First-principles data

Crystal & System & Method & Remark & Initial-state contribution to the O 1s binding energy shift from the average over O atoms in the defect-free film [eV] & Initial-state O 1s core-level shift (CLS) from the same atom's binding energy in the pristine structure [eV] \\
\hline
amorphous InGaZnO4 of low density (5.53 g/cm³) & O atom (bonded to 1 In, 1 Ga and 1 Zn; 3.14 Å from the defect) at an O vacancy holding one H (charge -1; as H on metal; the missing O was bonded to 2 In, 1 Ga and 1 Zn; nearest metals Zn at 1.9 Å, Ga at 2.0 Å, In at 2.6 Å, In at 2.8 Å and Ga at 3.2 Å) & r2SCAN & not checked against measurements; a learned potential made the glass; metals trap two of the electrons, and in HSE06 such forms are almost never as stable as charge +1; without the cell's charged background, about 0.2 eV higher per unit of positive charge; with the core hole its sign may differ & 0.20 & -0.04 \\